With r2SCAN, we obtain for tetragonal Pt2Ni4Al3Ge3 in I4/mmm, tetragonal a volume per atom of 13.0 Å3/atom.
With PET-OMat-S (machine-learned potential), we obtain for delafossite PdCoO2 in R-3m, rhombohedral (biaxially strained by +0.8% in the (10-10) plane) a lowest zone-center optical phonon frequency (negative if imaginary) of 154.2 cm-1.